Calculated properties

1. the aqueous conversion of [Cu(C2F3O2)(H2O)3] (tetrahedral, singlet, ligand bound by 1 carboxyl O) to [Cu(C2F3O2)(H2O)2] (trigonal planar, singlet, ligand bound by 1 carboxyl O), balanced by liquid water; ligand, in any protonation state: trifluoroacetate: ωB97M-V/SMD//B3LYP-D4 with 12 explicit outer waters and a learned potential's vibrations (remark: not checked against measurements; unsure by about 10 kJ/mol) standard Gibbs energy change at 25 °C 5.0 kJ/mol
2. bare wurtzite ZnO(10-10), reaction ZnCl2(py)* + 2 H* (on O) → Zn vacancy holding 2 H + ZnCl2(py)(g) (py = pyridine) at a top Zn atom (originally bonded to 3 O), 1.34 nm² cell: ωB97M-V//r2SCAN+rVV10 (remark: not checked against measurements; a state may be metastable) desorption energy of the etch product 3.22 eV
3. Rh(111) surface under thermal ALD of Rh with Rh(CH2CHCH2)(CO)2, HI and H2 supplied in turn, doses: 10 Pa for 2 s then 100 Pa for 10 s then 100 Pa for 10 s, with 5 s purges: a mean-field microkinetic model on rev-vdW-DF2 (worse than guessing on published processes) (remark: this model missed its lab check; the model has no sink for the precursor's carbon, so any that stays limits growth; by-products leave only because the model's crowding weakens their binding; unlimited, CVD-like growth from an endless supply of gas, with solid C favoured) net Rh growth per cycle (300 °C) 17 atoms/nm², net Rh growth per cycle (400 °C) 300 atoms/nm²
4. Si3H8* → SiH3SiH2SiH2* + H* on O-precovered, Si-terminated tetragonal MoSi2(112) (12.1 O/nm²), surface cell area 1.24 nm²: harmonic transition-state theory on RPBE//rev-vdW-DF2 (remark: the surface itself rearranges; the layer has a lower arrangement that the search missed; may include a further rebuilding of the surface; the saddle is mainly another motion than the bond's breaking; the reactant is unbound in this method, so this means little) log10 of the forward rate constant in s⁻¹ (200 °C) 2.4, log10 of the forward rate constant in s⁻¹ (300 °C) 4.0, log10 of the forward rate constant in s⁻¹ (400 °C) 5.2
5. amorphous Si2N2O with 1.7 NH2, 3.4 OH and 3.4 NH per nm², reaction O-H* + Ru(EtCp)2 → O-Ru(EtCp)* + EtCpH (Ru(EtCp)2 = bis(ethylcyclopentadienyl)ruthenium), 1.18 nm² cell, gas at 10 Pa: transition-state theory on r2SCAN+rVV10 (remark: this method missed its lab check on sticking probabilities; its edge-sharing tetrahedra may be unusually reactive; one patch of a glass that a learned potential made; the slab has a lower form) log10 of the net rate per site in s⁻¹, ignoring competing reactions (150 °C) -20.4, log10 of the net rate per site in s⁻¹, ignoring competing reactions (250 °C) -15.6, log10 of the net rate per site in s⁻¹, ignoring competing reactions (350 °C) -12.4, log10 of the net rate per site in s⁻¹, ignoring competing reactions (450 °C) -10.2
6. zinc blende GaSb, substitutional H impurity at the Sb site, q = -2, off-site relaxation to a geometry resembling H_i + neighboring vacancy, w/o free-carrier scattering: PBEsol (partly with r2SCAN force constants) + T-matrix and Boltzmann transport (remark: the same calculation in r2SCAN missed its lab check on dopants that give free carriers; the defect's scattering is probably a little low; from a small supercell, whose images affect the defect strongly; the host's gap nearly or wholly closes in this functional; rough, as an atom is too loosely held to be harmonic) threshold defect concentration (lowering the lattice thermal conductivity at 300 K by 10%) 9.2e+17 cm⁻³, threshold defect concentration (lowering the lattice thermal conductivity at 300 K by 50%) 1.5e+19 cm⁻³
7. amorphous HfO2 with 6.7 OH per nm², tetrakis(ethylmethylamido)hafnium adsorbed on a full inhibitor layer of butylphosphonic acid (bound by BuPO3H2 + OH* → PC4H10O3* + H2O; 3.3 per nm²), less one molecule per cell,, 1.19 nm² cell: transition-state theory on r2SCAN+rVV10 (remark: not checked against measurements; one patch of a glass that a learned potential made; with estimated vibrations) Arrhenius activation energy of molecular desorption (250 °C) 1.32 eV, log10 of the prefactor of molecular desorption in s⁻¹ (250 °C) 20.4, log10 of the rate constant of molecular desorption in s⁻¹ (150 °C) 4.7, log10 of the rate constant of molecular desorption in s⁻¹ (250 °C) 7.7, log10 of the rate constant of molecular desorption in s⁻¹ (350 °C) 9.7
8. Sr-Zr co-doped wurtzite AlN with 8.33% Sr and 8.33% Zr on the cation sites, σ = 0, single SQS configuration, Al40Sr4Zr4N48: DFT-PBEsol (remark: the same calculation in r2SCAN+rVV10 missed its lab check) optical permittivity perpendicular to c 5.23, optical permittivity along c 5.48
9. Ca-doped, O-deficient tetragonal ZrO2 (P42/nmc) with Ca on 6.25% of cation sites and compensating vacancies on 3.12% of O sites, Zr30Ca2O62 SQS supercell, one configuration, matched to the polar phase's (111) plane at +2% biaxial strain, own lowest-energy orientation: r2SCAN+rVV10 (remark: the tetragonal cell is distorted, and is tetragonal only on average) mean Bader charge of Ca 1.60 e, mean Bader charge of Zr 2.69 e, mean Bader charge of O -1.35 e
10. a-Ta2O5 slab with 4.7 surface OH per nm², reaction Hf(OtBu)4 → Hf(OtBu)3* + OtBu* (Hf(OtBu)4 = tetrakis(tert-butoxo)hafnium), surface cell area 1.27 nm², p = 10 Pa: transition-state theory on HSE06-D3(BJ)//r2SCAN+rVV10 (remark: r2SCAN+rVV10 missed its lab check on sticking probabilities; crowded by its periodic images; one patch of a glass that a learned potential made; the product can fall back, so it assumes a further step that takes 1 s; the slab has a lower form; with estimated vibrations) log10 of the net rate per site in s⁻¹, ignoring competing reactions (150 °C) -6.2, log10 of the net rate per site in s⁻¹, ignoring competing reactions (250 °C) -5.5, log10 of the net rate per site in s⁻¹, ignoring competing reactions (350 °C) -5.0, log10 of the net rate per site in s⁻¹, ignoring competing reactions (450 °C) -6.0
11. the gas-phase dissociation FeCp(OH)⁺ → FeCp + OH⁺: ωB97M-V//ωB97X-D3(BJ) (remark: not checked against measurements; a ground state's spin is unsure; spin-contaminated) dissociation energy at 0 K 9.65 eV
12. diamond cubic Si (Fd-3m, #227), Pd substitutional, total magnetic moment 0 μB for q = +2 and 1 μB for q = +1: DD-r2SCAN (remark: from an extrapolated curve; such barriers missed their lab check, and real ones can be far lower) classical capture barrier from the configuration-coordinate curves (electron capture at charge +2) 2.02 eV